Simulation summary

Interstitial As in HfO2 in Pca21 was studied in DD-RSH-CAM, where its shortest As–O bond length, q = +5 equals 1.78 Å, its shortest As–O bond length, q = +3 equals 1.71 Å, its shortest As–O bond length, q = +1 equals 1.80 Å and its shortest As–O bond length, q = -1 equals 1.84 Å. The N vacancy at the inversion domain boundary of the type IDB* on (10-10) in GaN in P63mc (charge +1) was studied in PBEsol on r2SCAN geometries (remark: not checked against measurements), where its segregation energy at the site closest to the fault plane (negative = bound) equals -0.236 eV. Within HSE06, the point defect Li_{In} in GaInO4Zn in R3m, #160 (ordered model, charge -2) (remark: rough, as an atom is too loosely held to be harmonic) is found to have a harmonic lithium–oxygen stretch constant for the 3 closest oxygen atoms of -0.8 eV/Å² and a Li–O stretching force constant for the 4th to 6th nearest O atoms of -0.9 eV/Å². the reaction CH3CH2CH2* → CH3CH2CH* + H* on Mo(321) was studied in rev-vdW-DF2 (remark: not checked against measurements), where its energy change of the surface reaction, each species adsorbed on its own equals -0.11 eV. An O atom (bonded to 2 Ga and 1 Zn; 3.85 Å from the defect) at interstitial H (charge -1; as H on metal; nearest metals In at 1.9 Å, In at 2.0 Å, Ga at 2.6 Å, Ga at 3.1 Å and In at 3.1 Å) in amorphous In-Ga-Zn oxide (In:Ga:Zn = 2:2:1) was studied in r2SCAN (remark: not checked against measurements; a learned potential made the glass; usually not the lowest form at this charge; without the cell's charged background, about 0.2 eV higher per unit of positive charge; with the core hole its sign may differ), where its O 1s binding energy shift without final-state effects, relative to the O average in the defect-free film equals 0.26 eV and its defect-induced initial-state shift in the O 1s binding energy of the same atom equals -0.02 eV. Within HSE06, a vacancy of Si next to interstitial O in diamond cubic Si in Fd-3m (in its lowest form at each charge) is found to have a P_min (q = 0), lowest principal value of the elastic dipole tensor Pij (P > 0 for expansion) of -16.9 eV, a median of the three elastic dipole tensor eigenvalues for the defect with charge 0 (positive when the crystal tends to expand) of -15.3 eV and a highest principal component of the elastic dipole tensor, P_max (charge state 0, positive for expansion of the host) of 3.3 eV. Within r2SCAN, a V_{In}-Ge_{In} pair in ZB InP (in the lowest form on its migration path) (remark: this method missed its lab check) is found to have a defect relaxation volume in charge state -2 at EF = E_VBM of -32.7 Å^3 and a relaxation volume at charge -2, Fermi level at the bottom of the conduction band of -60.0 Å^3. RuOF adsorbed on B-precovered Ru(0001) with 23.6 B atoms per nm² (1.02 nm² cell) was studied in rev-vdW-DF2 (remark: this method missed its lab check on clean surfaces; a pose with a barely broken bond is lower; an adsorbed state may be short-lived; the layer has a lower arrangement that the search missed; the search may have missed a lower arrangement of the layer), where its E_ads (negative if bound) equals -6.67 eV and its change in adsorption energy relative to the clean surface (positive = weaker binding) equals -1.70 eV. the gas-phase dissociative electron attachment e⁻ + HfCl3(OMe) → HfCl2(OMe)⁻ + Cl was studied in ωB97M-V//ωB97X-D3(BJ) (remark: not checked against measurements), where its thermochemical threshold at 0 K equals 4.36 eV. Cu on Ti's site in Ti2CN in I41/amd (an ordered alloy) was studied in optB86b-vdW on r2SCAN geometries (remark: not checked against measurements), where its Cu impurity formation energy, referenced to bulk Cu and bulk Ti equals 5.42 eV. Within rev-vdW-DF2, the reaction SiF3CH3* → SiF2CH3* + F* on Si-terminated tetragonal MoSi2(112) is found to have a TS Si···F distance (bond cleavage) of 1.82 Å, a ν_imag of the transition state (magnitude, slab frozen) of 153 cm⁻¹, a net Bader charge on the adsorbate in the activated complex of -0.42 e and an E_ZPE(TS) − E_ZPE(IS) of -0.04 eV. an isolated pair of neutral K and Rb atoms (lowest electronic state found, relative to the separate atoms) was studied in scalar-relativistic r2SCAN (remark: not checked against measurements), where its E_int at R = 3.25 Å equals -0.024 eV and its E_int at R = 3.5 Å equals -0.191 eV. Ti(NH)I2* dissociation into TiI2* and NH* on the N/Ti-terminated TiN(100) surface was studied in harmonic transition-state theory on rev-vdW-DF2 (remark: this method missed its lab check on barriers; the saddle has no imaginary mode on a rigid slab), where its base-10 logarithm of the forward reaction rate constant in s⁻¹ at 200 °C equals -14.9, its base-10 logarithm of the forward reaction rate constant in s⁻¹ at 300 °C equals -10.1, its base-10 logarithm of the forward reaction rate constant in s⁻¹ at 400 °C equals -6.7 and its log10(k_rev/s⁻¹) at 300 °C, per site at unit coverages equals 7.9. The reaction O-H* + MoCp2H2 → O-MoH(C5H5)2* + H2 (MoCp2H2 = bis(cyclopentadienyl)dihydridomolybdenum) on SiOCH model surface of methylated a-SiO2 (2.8 Si-CH3/nm², 1.4 OH/nm²) (1.45 nm² cell) was studied in optB88-vdW//r2SCAN+rVV10 (remark: r2SCAN+rVV10 missed its lab check on barriers; one patch of a glass that a learned potential made; the slab may have a lower form), where its energy barrier with respect to the adsorbed state equals 1.75 eV and its ΔETS (vs. separated reactants) equals 0.70 eV. Within r2SCAN-D4/SMD//B3LYP-D4, the breaking of the Ge-Si bond in a cluster model of SiGe, Ge(SiH3)(OH)2-SiH3, on reaction with H3PO4 in the aqueous phase (3 further explicit waters, etchant at 1 mol/L, direct path with no adduct) (remark: this method missed its lab check) is found to have a free energy of the pre-reaction complex with respect to the isolated reactants at 25 °C of 5.5 kJ/mol, a ΔG(INT) relative to isolated reactants (bond cleaved, new group on central atom, T = 25 °C) of 140.5 kJ/mol, a Gibbs energy ΔG at 25 °C of transition state 2 (2 hydrogen transfers) referenced to infinitely separated reactants of 135.6 kJ/mol and a Gibbs free energy of the product complex relative to the separated reactants at 25 °C of -12.4 kJ/mol. A S_{C}-O_{C} pair in 4H-CSi (4H polytype, charge +2, C1 symmetry) was studied in PBEsol at r2SCAN's lattice, where its mean separation of the defect's oxygen atom from 2 neighbouring silicon atoms equals 1.761 Å. gaseous Mg(NH2)(NEt2)⁺ (doublet, cation of: amido(diethylamido)magnesium) was studied in ωB97X-D3(BJ), where its Hirshfeld charge on Mg equals 0.75 e, its Hirshfeld charge of the amido ligand equals -0.29 e, its net Hirshfeld charge on the diethylamide ligand equals 0.54 e, its integrated spin density on the Mg atom (Hirshfeld partitioning) equals 0.03, its sum of Hirshfeld atomic spin populations over the amido ligand equals 0.01 and its sum of Hirshfeld atomic spin populations over the diethylamido ligand equals 0.96. the product complex of the gas-phase protolysis Mo(N(CH3)2)4 + CH3OH → Mo(N(CH3)2)3(CH3O) + HN(CH3)2 (singlet) was studied in r2SCAN-D4//ωB97X-D3(BJ) (remark: not checked against measurements), where its ΔH_298 with respect to the isolated reactants equals -50.7 kJ/mol. Within r2SCAN + a Boltzmann size-effect model, Ru2Si in Pnma, #62 ((111) top surface, current along [1-10], single crystal with fully diffuse surfaces) (remark: not checked against measurements; its bulk resistivity comes from a calculation that missed its lab check) is found to have a resistivity of a 5 nm wide square wire at 295 K of 69.1 uOhm cm, a resistivity of a 10 nm wide square wire at 295 K of 57.5 uOhm cm and a resistivity of a 20 nm wide square wire at 295 K of 51.5 uOhm cm. The reaction Mo(CO)6 → Mo(CO)5* + CO at a full inhibitor layer of CF3COOH (bound by CF3COOH + NH2* → C2O2F3* + NH3; 3.4 per nm²) on amorphous Si3N4 film surface with NH2 and NH site densities of 4.3 and 4.3 nm⁻², respectively (1.16 nm² cell) was studied in r2SCAN+rVV10 (remark: not checked against measurements; from a constrained structure, not a true saddle; its edge-sharing tetrahedra may be unusually reactive; one patch of a glass that a learned potential made; the slab has a lower form), where its ΔETS (vs. separated reactants) equals 1.21 eV, its energy barrier with respect to the adsorbed state equals 1.91 eV and its change in transition-state energy on inhibition, inhibited minus uninhibited, most favourable site on each surface equals 0.67 eV. Within r2SCAN+rVV10, the reaction MoCl5 → MoCl4* + Cl* at a full inhibitor layer of aniline (bound by aniline + OH* → C6H6N* + H2O; 2.7 per nm²), less one molecule per cell, on amorphous TiO2 with 4.1 OH per nm² (1.46 nm² cell) (remark: not checked against measurements; one patch of a glass that a learned potential made) is found to have a ΔETS (vs. separated reactants) of -0.70 eV, an energy barrier with respect to the adsorbed state of 1.11 eV, a change in transition-state energy on inhibition, inhibited minus uninhibited, most favourable site on each surface of 0.71 eV and a ΔE_rxn (separated reactants → adsorbed products) of -1.46 eV. Within HSE06, F on O's site next to a vacancy of O in hexagonal La2O3 in P-3m1 (in the lowest form on its migration path) (remark: the pair may not be bound; a rival form or path lies close; not checked against measurements) is found to have a defect relaxation volume in charge state +3 at EF = E_VBM of 8.6 Å^3 and a relaxation volume at charge +3, Fermi level at the bottom of the conduction band of 11.1 Å^3. an O vacancy with added 2 H near the interface of amorphous HfO2 on amorphous In3GaZn2O8 (0.5 Å into the amorphous In3GaZn2O8 from interface 2) was studied in HSE06 (remark: one site in one model; shallow levels aren't counted; the passivant doesn't stay bonded at the defect; the defect moves or rebonds away from this site; its depth differs with its charge), where its equilibrium charge state over the entire bandgap of amorphous In3GaZn2O8 equals 4 e. the surface dissociation step CH3CH* + * → CH3C* + H* on Al/Ni-terminated NiAl(110) was studied in RPBE//rev-vdW-DF2, where its activation barrier relative to the adsorbed reactant equals 0.37 eV.